Task: estimate the PBEsol result for Ti₂PtCu in P4mm, No. 99.
Answer: mean atomic volume 15 A^3/atom

Q: What does GFN1-xTB (tight binding) give for Ge₁₁Sn in P3m1, No. 156?
A: The mean atomic volume is 25 A^3/atom.